Computed values

magnesium metagermanate (space group #62) | r2SCAN+rVV10 | density: 4.50 g/cm³ | energy above competing phases: 13 meV/atom | cohesive energy: 5.28 eV/atom; vs experimental value: MgGeO3 (ilmenite, R-3): density = 4.97 g/cm³
CsPt2Ge2 (space group #139) | DFT (r2SCAN) | density: 8.79 g/cm³ | energy above competing phases: 15 meV/atom | cohesive energy: 4.46 eV/atom | states at Fermi level: 0.51 per eV per atom
Cs2SrI4 (space group #55) | DFT (r2SCAN) | density: 3.82 g/cm³ | energy above competing phases: 11 meV/atom | cohesive energy: 3.04 eV/atom
Ba7BiCu4Ir4O24 (space group #7) | r2SCAN+U | density: 8.02 g/cm³ | energy above competing phases: 26 meV/atom | states at Fermi level: 0.05 per eV per atom
Sr8Ca8Y7Ru8O45(BO3) (space group P1) | DFT (r2SCAN) | density: 5.05 g/cm³ | energy above competing phases: 48 meV/atom | cohesive energy: 5.82 eV/atom
Sc12Co6Sn (space group #204) | DFT (r2SCAN) | density: 4.64 g/cm³ | energy above competing phases: 37 meV/atom | cohesive energy: 4.47 eV/atom | states at Fermi level: 0.41 per eV per atom
KPb7Mo8O32 (space group #81) | DFT (r2SCAN) | density: 6.44 g/cm³ | energy above competing phases: 19 meV/atom | cohesive energy: 5.23 eV/atom | states at Fermi level: 0.18 per eV per atom
BeGa2O4 (space group #227) | DFT (r2SCAN) | density: 5.59 g/cm³ | cohesive energy: 5.18 eV/atom
Cu4In3Ga5 (space group P4/mbm) | DFT-PBEsol | density: 7.80 g/cm³ | energy above competing phases: 150 meV/atom | states at Fermi level: 0.38 per eV per atom
KPaO3 (space group #221) | DFT (r2SCAN) | density: 6.39 g/cm³ | cohesive energy: 6.52 eV/atom
lanthanum nickel carbide (space group #38) | optB86b-vdW | density: 6.69 g/cm³ | energy above competing phases: -37 meV/atom | states at Fermi level: 0.55 per eV per atom
Hf3Al (space group #139) | DFT (r2SCAN) | density: 11.44 g/cm³ | cohesive energy: 5.90 eV/atom | states at Fermi level: 0.938 per eV per atom
OsAsP (space group #19) | DFT (r2SCAN) | density: 10.32 g/cm³ | energy above competing phases: 17 meV/atom | cohesive energy: 5.19 eV/atom
CsTa2O2 (space group I4/mmm) | DFT (r2SCAN) | density: 9.37 g/cm³ | energy above competing phases: 946 meV/atom | cohesive energy: 5.44 eV/atom | states at Fermi level: 0.17 per eV per atom
Sn3O2F2 (space group Cmc21) | DFT (r2SCAN) | density: 5.52 g/cm³ | energy above competing phases: 35 meV/atom | cohesive energy: 4.26 eV/atom
B5As3S3 (space group #9) | r2SCAN+rVV10 | density: 4.08 g/cm³ | energy above competing phases: 67 meV/atom | cohesive energy: 4.78 eV/atom